DFT results

[r²SCAN+U] monoclinic Ag2VO(P2O7) in P21/c, (011) surface, top layer Ag (out of Ag2O), then a half layer of O, a half layer of O, AgO (out of Ag2O) and O, from the bulk band edges: valence band maximum below the vacuum level = 6.1 eV
[HSE06 hybrid DFT] trigonal BiGaTeO6(10-10) surface in P312, top layer Ga, then 2 O, from the bulk band edges: CBM depth below vacuum = 3.6 eV
[r2SCAN meta-GGA] orthorhombic ZnGaON(110) surface in Pca21, top layer ZnO, then ZnO and, on the other side, top layer GaN, then ZnO: averaged surface energy E_surf = 1.53 J m-2, mean surface stress (fxx + fyy)/2 (tension positive) = -1.0 N/m
[HSE06 hybrid DFT] Ba0.75Sr0.25Bi2Ta2O9 in I4/mmm, random substitutional alloy (remark: The cell didn't keep the structure that is given, since the atoms of one kind of site moved 0.51 Å together, so its values are those of a distorted form): calculated E_gap with SO coupling = 3.33 eV, calculated minimum direct band gap = 3.87 eV
[r²SCAN with HSE06 band edges] rhombohedral B6P in R-3m, P vacancy defect (VP): E(+1/0) - E_VBM = 1.19 eV, donor ionization energy (+1/0) = 2.03 eV, acceptor ionization energy (0/−1) = 1.36 eV, E_CBM - E(0/−1) = 1.86 eV, E(−1/−2) - E_VBM = 2.59 eV, E_CBM - E(−1/−2) = 0.62 eV
[HSE06 hybrid DFT] triclinic CuZn3InS5(02-1) surface in P1, top layer CuZn3InS4, then S, from the bulk band edges: CBM depth below vacuum = 4.0 eV
[HSE06 hybrid DFT] Cu2CdSnTe1.5S2.5 in I-42m, random substitutional alloy: calculated Eg = 0.8 eV
[r²SCAN with HSE06 band edges] orthorhombic MgZn2O3 in Imm2, Li on the Mg site (LiMg) (remark: further charges may be stable): number of unpaired spins in charge state 0 = 1, number of unpaired spins in charge state -1 = 0.00
[r²SCAN with HSE06 band edges] triclinic BaAl2(P2O7)2 in P-1, Ba vacancy defect (VBa), optimal growth conditions for forming the defect: formation energy for EF in the middle of the band gap = -1.10 eV
[r²SCAN with HSE06 band edges] AgBiCr2O8 in I-4, Sr on Ag's site, in equilibrium with the phases into which the crystal would decompose (remark: further charges may be stable; By its imaginary polar vibration the perfect crystal would distort at 0 K, and these numbers are for the undistorted form): formation energy E_f of the defect with charge +1 for a Fermi level at the top of the valence band = -1.49 eV
[DD-RSH-CAM] orthorhombic ordered Mg0.75Zn0.25O in Cmmm, Al on the Mg site (AlMg), site 2a: 0 0 0: E(+1/0) - E_VBM = 7.12 eV, donor ionization energy (+1/0) = 0.03 eV
[r²SCAN with HSE06 band edges] orthorhombic Rb2Li14Pb3O14 in Immm, O vacancy defect (VO), Wyckoff site 8m, x = 0.29, y = 0, z = 0.25 (remark: further charges may be stable): number of unpaired spins in charge state +2 = 0.00, number of unpaired spins in charge state +1 = 1, number of unpaired spins in charge state 0 = 0.00